First-principles data

At the r2SCAN meta-GGA level, rocksalt DySb shows a phonon-limited resistivity at 300 K along the most conductive direction (r2SCAN) of 21.97 uOhm cm, a maximum-to-minimum directional resistivity ratio from the r²SCAN functional of 1.00, a phonon-limited resistivity at 77 K from the Ziman formula (r2SCAN) of 3.78 uOhm cm, a r2SCAN phonon-limited TCR at 300 K of 0.354 % per K, a Drude relaxation time at 300 K (r2SCAN) of 41.3 fs and a plasma energy ħω_p (r2SCAN) of 2.32 eV.
At the r2SCAN meta-GGA level, a Sn₂ZnO₃(100) slab [No. 36] shows an ionization potential (IP) of 5.3 eV.
At the r2SCAN meta-GGA level, HfB₂O₅ [No. 140] shows a net spin moment of 0.0 μB/atom.
At the r2SCAN meta-GGA level, GaZrNbO6 [I-4] shows a net spin moment of 0.0 μB/atom.